Simulation summary

SnGe₂ (I4₁/amd, tetragonal) by HISS → calculated band gap 0.00 eV
MgYSc₂Cu₄ (R-3m, rhombohedral), Y_Mg⁰ defect, 32-atom cell, μ_i = μ_i(pure element) by DFT-HSE06 (remark: doubtful: it includes the strain energy of another functional's geometry) → formation energy 0.47 eV
In₄GaAs₃Sb₂(010) surface (Cm, monoclinic), 6.6 Å thick film by N12-SX → electron affinity 4.05 eV
Sr2Ag3Zn4Sn (C222), Ni substituting for Zn (site 1 of 3), 1 in 12 by DFT-r2SCAN → substitution energy 0.85 eV